First-principles data

r²SCAN run on Li₆Zn₃Ga₂WS₁₂ [P222] finished: bulk modulus = 40 GPa
r²SCAN run on distrontium ruthenate [Pbam] finished: bulk modulus = 119 GPa
r²SCAN run on Lu₂HfS₅ [Cmcm] finished: bulk modulus = 64 GPa
GGA-PBEsol run on LiNbSiO₅ [Cmme] finished: bulk modulus = 104 GPa
r2SCAN+rVV10 run on ZnGa₂Cl₄ [P2₁/c] finished: bulk modulus = 11 GPa
r²SCAN run on Al₄Si₃₃C₃₆ [P3m1] finished: bulk modulus = 218 GPa
r²SCAN run on NaHfTaV2Ge2O [P4/nmm] finished: bulk modulus = 124 GPa
r²SCAN run on CsScF₄ [Pmmn] finished: bulk modulus = 33 GPa
GGA-PBEsol run on NbNF2 [P3121] finished: bulk modulus = 60 GPa
r²SCAN run on Ti₄Mo₃Co [R-3m] finished: bulk modulus = 168 GPa
r²SCAN run on AcNi₂B₂C [I4/mmm] finished: bulk modulus = 161 GPa
r2SCAN+D4 run on Sb₂Po₃ [C2/m] finished: bulk modulus = 27 GPa
r²SCAN run on SrZrTeO₆ [P312] finished: bulk modulus = 95 GPa
r2SCAN+rVV10 run on Hf₂O₃Te [Pca2₁] finished: bulk modulus = 77 GPa
r²SCAN run on Mg₅Ag₉ [P4/mmm] finished: bulk modulus = 79 GPa
r²SCAN run on AlSi₁₀C₁₂P [P3] finished: bulk modulus = 224 GPa
r2SCAN+rVV10 run on KSbTe₂ [Fd-3m] finished: bulk modulus = 33 GPa
r2SCAN+rVV10 run on Pt₂Ga₂Al [P-3m1] finished: bulk modulus = 167 GPa
r²SCAN run on YSc₂PbN [P4/mmm] finished: bulk modulus = 103 GPa
r²SCAN run on BaZr₁₂C₉O₆ [C2/m] finished: bulk modulus = 139 GPa
r²SCAN run on SrLaScIrSiO3 [P4/nmm] finished: bulk modulus = 135 GPa
r²SCAN run on Lu₃Al₃Ti₂O₁₂ [Ia-3d] finished: bulk modulus = 182 GPa
r²SCAN run on LiZrPtIn [F-43m] finished: bulk modulus = 131 GPa
r2SCAN+D4 run on Pt₃Ag₂B [Cmcm] finished: bulk modulus = 184 GPa